Ga$_5$Mg (C2/m, no. 12), neutral B in an interstitial position (B$_\text{i}$), 36-atom supercell
functional: HISS
DOS near E$_F$ (about ±0.4 eV): 0.304 states/eV per atom

CuCo$_4$Nb (F-43m, no. 216), neutral Co on the Cu site (Co$_\text{Cu}$), 24-atom supercell
functional: r2SCAN+rVV10
DOS near E$_F$ (about ±0.4 eV): 0.993 states/eV per atom
spin polarization P close to the Fermi level: -50.70 %
net magnetic moment of the simulation cell (spin only): 23.69 μB
largest local spin magnetic moment μ$_{spin}$: 1.772 μB

PtSn$_2$Se$_6$ (C2/m, no. 12), Cl substitutional on Se (Cl$_\text{Se}$) (next to 1 Pt and 2 Sn), substitution level 1/18
functional: MS1
remark: doubtful: it includes the strain energy of another functional's geometry
substitution energy: 0.14 eV

Ba7Sb4O (C2/m), (001) surface, 9.7 Å film
functional: PBEsol
γ$_{surf}$: 0.41 J/m2

Bi$_2$Ti$_3$HfP$_2$ (P3m1, no. 156), (11-20) face, 7.3 Å thin film
functional: PBEsol
DOS near E$_F$ (about ±0.2 eV): 0.717 states/eV per atom

MgFe4Sn6 (I-42m)
functional: BEEF-vdW
DOS near E$_F$ (about ±0.4 eV): 0.739 states/eV per atom
spin polarization P close to the Fermi level: -29.66 %
largest local spin magnetic moment μ$_{spin}$: 1.834 μB

InCuAg$_4$ (P3m1, no. 156), neutral In-site vacancy (V$_\text{In}$), 24-atom supercell
functional: PBEsol
DOS near E$_F$ (about ±0.4 eV): 0.309 states/eV per atom

SnHf$_2$ (I4/mcm, no. 140), (100) face, 13.6 Å thin film
functional: HLE17
WF: 3.84 eV